DFT results

AgScS₂ (P3m1) by r²SCAN → Hill-averaged shear modulus G_H 20.63 GPa, Young's modulus E in the Hill approximation 56.63 GPa, single-crystal elastic constant C11 114.3 GPa, single-crystal elastic constant C12 47.36 GPa, single-crystal elastic constant C13 55.55 GPa, single-crystal elastic constant C33 124.1 GPa
Cu4Zn2Ge2S4TeSe3 (P1) by PET-OMAD-S (machine-learned potential) → Hill-averaged shear modulus G_H 28.66 GPa, Young's modulus E in the Hill approximation 75.74 GPa, frequency of the highest optical mode at Γ in the computed cell 352.2 1/cm, alloy formation enthalpy from the C2 parent compounds Cu₂ZnGeS₂Te₂ and Cu₂ZnGeS₂Se₂ 5.505 meV atom⁻¹, VRH Poisson's ratio 0.322, aggregate compressional wave velocity V_P 4.559 km s⁻¹